Calculated properties

We ran HSE on AgSbS2 (P2/c) and found that its a is 5.647 Å, its b-axis lattice constant is 5.788 Å, its unit-cell parameter c is 12.19 Å, its volumetric mass density is 5.436 g/cm3, its average nearest-neighbor distance is 2.500 Å and its interaxial angle β in the conventional cell is 115.7 deg. Experimentally, AgSbS2 (miargyrite, C2/c) has a density of 5.25 g/cm³ (specific gravity of mineral).